DFT-r2SCAN gives a neutral vanadium monovacancy (next to 2 Rh and 6 V) in Rh1 V8 (I4/mmm) (27-site supercell, μ_Rh at the Rh-rich limit) an E_form of 2.85 eV.
AM05 gives a neutral Mo monovacancy in C3 Mo2 Ti2 (R-3m) (28-atom supercell, referenced to the pure elements) (remark: doubtful: it includes the strain energy of another functional's geometry) an E_form of 4.59 eV.